{"formula": "wurtzite zinc telluride", "case": "neutral tellurium vacancy (V_{Te}), 36-atom cell, Te-rich", "xc": "PBEsol", "energy of formation [eV]": 3.13}
{"formula": "ordered Hf0.5Zr0.5Se2", "sg": "P-3m1", "case": "neutral selenium vacancy (V_{Se}) (site 1 of 4), 36-atom cell, from the pure elements", "xc": "SevenNet-0+D3(BJ) (machine-learned potential)", "energy of formation [eV]": 2.82}
{"formula": "TaWS2Se2", "sg": "P-6m2", "case": "neutral sulfur vacancy (V_{S}), 24-atom cell, from the pure elements", "xc": "PET-OMAD-S (machine-learned potential)", "remark": "doubtful: it includes the strain energy of another functional's geometry", "energy of formation [eV]": 3.64}
{"formula": "LiInSnO4", "sg": "Pmc21", "case": "neutral Li vacancy, 28-atom cell, from the pure elements", "xc": "PET-OMat-S (machine-learned potential)", "energy of formation [eV]": 4.53}